Simulation summary

We ran r²SCAN on monoclinic Cu2SiS3 [Cc] (remark: without LO-TO splitting) and found that its maximum zone-center phonon frequency (no LO-TO splitting) is 553 cm-1. When cubic Cd₆HfO₈ [Fm-3m, no. 225] (in the unit cell of Ca₆HfO₈) is calculated with HSE (remark: without LO-TO splitting), the maximum zone-center phonon frequency (no LO-TO splitting) is 600 cm-1. When rock-salt titanium carbide [Fm-3m, no. 225] (uniaxial strain ε = +2% along [111]) is calculated with DFT-LDA (remark: without LO-TO splitting), the maximum zone-center phonon frequency (no LO-TO splitting) is 560 cm-1. When IrCo3Al4 [P4/mmm] is calculated with GGA-PBEsol (remark: without LO-TO splitting), the maximum zone-center phonon frequency (no LO-TO splitting) is 429 cm-1. We ran SevenNet-0 (machine-learned potential) on trigonal calcium magnesium oxide (CaMgO₂) [P3₁21, no. 152] (remark: without LO-TO splitting) and found that its maximum zone-center phonon frequency (no LO-TO splitting) is 603 cm-1. We ran BEEF-vdW on TeAsBr [P3m1] (remark: without LO-TO splitting) and found that its maximum zone-center phonon frequency (no LO-TO splitting) is 221 cm-1. We ran r²SCAN on rock-salt scandium monoselenide [Fm-3m, no. 225] (remark: without LO-TO splitting) and found that its maximum zone-center phonon frequency (no LO-TO splitting) is 238 cm-1. We ran r²SCAN on rhombohedral Ga₃Al₂N₄P [R3m, no. 160] (remark: without LO-TO splitting) and found that its maximum zone-center phonon frequency (no LO-TO splitting) is 754 cm-1. When rhombohedral Na₂PtI₆ [R-3, no. 148] (uniaxial strain ε = -1.5% along [11-20]) is calculated with PET-OMat-S+D3(BJ) (machine-learned potential) (remark: without LO-TO splitting), the maximum zone-center phonon frequency (no LO-TO splitting) is 174 cm-1. When tetragonal MoFe₃Si₂ [P4/mmm, no. 123] (+1.6% [001] uniaxial strain, lateral dimensions fixed) is calculated with HISS (remark: without LO-TO splitting), the maximum zone-center phonon frequency (no LO-TO splitting) is 480 cm-1. We ran GGA-PBEsol on MgZr2Rh [P4mm] (remark: without LO-TO splitting) and found that its maximum zone-center phonon frequency (no LO-TO splitting) is 284 cm-1. When rhombohedral Mg₇Se₂Te₅ [R3m, no. 160] is calculated with GGA-PBEsol (remark: without LO-TO splitting), the maximum zone-center phonon frequency (no LO-TO splitting) is 311 cm-1.